Computed values

[r²SCAN] MgY3La4 in P4/mmm: enthalpy of formation = -0.01 eV per atom
[r²SCAN] Ru3Ta in Imm2: enthalpy of formation = -0.17 eV per atom